Simulation summary

crystal & space group & system & functional & remark & mean density of states in a window of roughly ±0.4 eV centred on EF [states/eV per atom] \\
\hline
Y8SiSe3S4 & R-3m & neutral sulfur vacancy (V_S) (site 2 of 2), 32-atom simulation cell & HSE & - & 0.347 \\
ordered Sn0.3125Ge0.6875 & Cm & tin-site bismuth (Bi_Sn) (site 1 of 5), 1-in-15 replacement & HSE12 & doubtful & 0.106 \\